Computed values

We ran DFT-r2SCAN on Ta2CN (P3m1) (-3% biaxial strain in the (0001) plane) and found that its strain perpendicular to the (0001) plane is 2.622 %.
When Sc2SiGeSe6 (R3) (-3% biaxial strain in the (0001) plane) is calculated with r²SCAN+D3(BJ), the strain perpendicular to the (0001) plane is 1.846 %.